DFT results

Ti₂RuRh₅ (I4/mmm) by PET-OMAD-S (machine-learned potential) (remark: without LO-TO splitting) => highest optical phonon frequency at Γ 267 cm^-1
Cu₂ZnSi₂ (C2/m), -2% isotropic strain within the (001) plane by DFT (r2SCAN) => atomic volume 14.4 A^3/atom
In7Bi3As2Sb2 (R3m) by DFT (r2SCAN) => calculated density 6.251 g/cm^3, mean distance to the closest neighbouring atom 2.780 Å, lattice constant a 4.607 Å, lattice parameter c 79.08 Å, mean In-site bond distance (CN = 4) 2.825 Å
Pt₄Ni₅ (I4/mmm) by DFT-PBEsol => lattice constant a 7.805 Å, lattice parameter c 3.716 Å, calculated density 15.76 g/cm^3, mean distance to the closest neighbouring atom 2.515 Å, minimum first-shell coordination distance d_min of Pt 2.500 Å, first-shell Pt bond distance (max.) 2.805 Å
ZrSc₂Pt₃In₃ (Amm2) by DFT-PBEsol => formation energy from the elements -0.91 eV atom⁻¹
Zr₄S₂Se₅Te (P3m1) by HSE06+D3(BJ) (remark: doubtful: it includes the strain energy of another functional's geometry) => formation energy from the elements -1.54 eV atom⁻¹
pyrochlore-type Sc₂Si₂O₇, shear strain of +2.25% between the [001] and [110] directions by SCAN (remark: doubtful) => m_h* (harmonic average over directions) 1.404 m₀
AgAuS₂ (C2/m) by PBEsol+D3(BJ) => formation energy from the elements -0.10 eV atom⁻¹
NbRu₄Al₃ (I4₁/amd) by r²SCAN-L (remark: doubtful: it includes the strain energy of another functional's geometry) => formation energy from the elements -0.69 eV atom⁻¹
GeSi₄C₇ (Amm2) by r²SCAN+rVV10 => theoretical E_g 0.00 eV
Mg2SSe (C2/c) by PET-MAD-S 1.6 (machine-learned potential) => atomic volume 19.1 A^3/atom
HfSn₂ZrSe₈ (P3m1) by mBEEF => CBM effective mass 0.49 m₀
Cr₂NiPt₅ (I4/mmm) by DFT (r2SCAN) => formation energy from the elements -0.31 eV atom⁻¹
La3CuHfS7 (P63) by PET-OMat-S (machine-learned potential) (remark: doubtful: it relaxed to a cell whose proportions differ from the given one's by over 8%) => compression modulus 52 GPa
Mo₄Pd₅Pt₃ (C2) by DFT-PBEsol => atomic volume 14.7 A^3/atom
BaSrCdLaTe₄ (P2/m) by DFT (r2SCAN) => atomic volume 36.4 A^3/atom
VWB₄ (Pmma) by hybrid DFT (HSE06) => Debye temperature from elastic wave velocities 751.5 K
SrTa₇O₉ (P4/mmm) by DFT-PBEsol => D(E) averaged from about 0.4 eV below to about 0.4 eV above E_F 0.222 states/eV per atom, shear modulus (VRH average) 138.4 GPa, isotropic Young's modulus in the Voigt–Reuss–Hill (VRH) scheme 347.2 GPa, c11 545.0 GPa, c12 101.5 GPa, c13 108.8 GPa
monoclinic BaBiO3 (C2/m), +3% uniaxial strain along [001] by DFT-PBEsol => E_strain 6.868 meV atom⁻¹, applied uniaxial stress (σ > 0 for tension) 4.559 GPa
Mg₂SiSe₄ (P3̄m1) by DFT-PBEsol => atomic volume 23.0 A^3/atom
MgCdTe₂ (R3m) by DFT (LDA) => CBM effective mass 0.10 m₀
PuRh₃ (Pm3̄m) by LDA (VWN) (remark: doubtful) => D(E) averaged from about 0.2 eV below to about 0.2 eV above E_F 4.258 states/eV per atom
C₈H₆N₂S₆ (P2₁/c), at 1 gigapascals by mTASK => CBM effective mass 0.68 m₀
anti-CdI2-type Ta₂C by hybrid DFT (HSE06) => formation energy from the elements -0.79 eV atom⁻¹ [observed: formation enthalpy = -47.2 kcal/mol (298 K)]